[HSE06 ΔSCF on r²SCAN geometries] alpha-Al2O3 (R-3c), interstitial O next to interstitial O, charge -2, atom: Al with 5 O at 1.79 to 1.88 Å, 1.8 Å from the defect (remark: such values missed their lab check, which had only other elements): binding-energy shift of the Al 2p photoemission peak from its position in the defect-free material = -0.75 eV
[PBEsol ΔSCF on r²SCAN geometries] wurtzite aluminium nitride (P6₃mc, #186), Ca(Al), charge -1, atom: Al with 4 N at 1.82 to 1.91 Å, 3.2 Å from the defect (remark: such values missed their lab check, which had only other elements): binding-energy shift of the Al 2p photoemission peak from its position in the defect-free material = -0.66 eV